{"compound": "Mg2In2O5", "space_group": "R3m", "system": "-1.5% uniaxial strain along [0001]", "method": "DFT (PBEsol)", "remark": "without LO-TO splitting", "maximum zone-center phonon frequency (no LO-TO splitting) [cm⁻¹]": 658}
{"compound": "O3Sn2", "space_group": "C2/m, #12", "system": "(001) biaxial strain, ε∥ = +2%, ε⊥ = 0", "method": "rVV10", "remark": "without LO-TO splitting", "maximum zone-center phonon frequency (no LO-TO splitting) [cm⁻¹]": 602}
{"compound": "Hf4GaPb", "space_group": "I422", "system": "on the lattice of Hf4AlPb", "method": "r2SCAN meta-GGA", "remark": "without LO-TO splitting", "maximum zone-center phonon frequency (no LO-TO splitting) [cm⁻¹]": 241}
{"compound": "β-MoGe2", "space_group": "I4/mmm", "system": "+1.5% shear strain between [001] and [100]", "method": "r2SCAN meta-GGA", "remark": "without LO-TO splitting", "maximum zone-center phonon frequency (no LO-TO splitting) [cm⁻¹]": 265}
{"compound": "GaLaSe2", "space_group": "R-3m, #166", "method": "WC", "remark": "without LO-TO splitting", "maximum zone-center phonon frequency (no LO-TO splitting) [cm⁻¹]": 162}
{"compound": "InAlO3", "space_group": "R3m", "system": "at 6 GPa", "method": "DFT (PBEsol)", "remark": "without LO-TO splitting", "maximum zone-center phonon frequency (no LO-TO splitting) [cm⁻¹]": 676}
{"compound": "Fe2OsP8Ru", "space_group": "C2/m, #12", "system": "uniaxial strain ε = +1% along [001]", "method": "r2SCAN meta-GGA", "remark": "without LO-TO splitting", "maximum zone-center phonon frequency (no LO-TO splitting) [cm⁻¹]": 500}
{"compound": "NiAuBi2", "space_group": "P-3m1", "system": "on the lattice of NiAuSn2", "method": "DFT (PBEsol)", "remark": "doubtful: differences from other cells or methods may come from unequal k-meshes, smearings or other settings; without LO-TO splitting", "maximum zone-center phonon frequency (no LO-TO splitting) [cm⁻¹]": 226}
{"compound": "BAl4As4Sb", "space_group": "I-4m2", "system": "+3% shear strain between [100] and [001]", "method": "HSE06 hybrid DFT", "remark": "without LO-TO splitting", "maximum zone-center phonon frequency (no LO-TO splitting) [cm⁻¹]": 577}
{"compound": "chalcopyrite As2CdSn", "system": "+1.6% (110) biaxial strain", "method": "DFT-LDA", "remark": "without LO-TO splitting", "maximum zone-center phonon frequency (no LO-TO splitting) [cm⁻¹]": 221}
{"compound": "Au4Si", "space_group": "I-42m, #121", "system": "uniaxial strain ε = -3% along [110]", "method": "r2SCAN meta-GGA", "remark": "without LO-TO splitting", "maximum zone-center phonon frequency (no LO-TO splitting) [cm⁻¹]": 320}
{"compound": "Ti3SnC", "space_group": "Pm-3m", "method": "DFT (PBEsol)", "remark": "without LO-TO splitting", "maximum zone-center phonon frequency (no LO-TO splitting) [cm⁻¹]": 639}
{"compound": "ordered V2Si0.25Ge0.75", "space_group": "P422, #89", "system": "using the Mo8SiGe3 cell parameters", "method": "MACE-MPA-0 (machine-learned potential)", "remark": "without LO-TO splitting", "maximum zone-center phonon frequency (no LO-TO splitting) [cm⁻¹]": 282}
{"compound": "Ag2CaSSe3Si", "space_group": "Cm, #8", "method": "DFT (PBEsol)", "remark": "without LO-TO splitting", "maximum zone-center phonon frequency (no LO-TO splitting) [cm⁻¹]": 484}
{"compound": "BF4H3O", "space_group": "P-1, #2", "system": "P = 3 GPa", "method": "rVV10", "remark": "without LO-TO splitting", "maximum zone-center phonon frequency (no LO-TO splitting) [cm⁻¹]": 3152}
{"compound": "Y3ScO", "space_group": "Pm-3m", "method": "PET-OMAD-S (machine-learned potential)", "remark": "without LO-TO splitting", "maximum zone-center phonon frequency (no LO-TO splitting) [cm⁻¹]": 357}